Q: What does PET-OMAD-S (machine-learned potential) give for monoclinic Ir4Mg4AlB (C2/m) (remark: without LO-TO splitting)?
A: The top zone-centre optical mode is 684 cm⁻¹.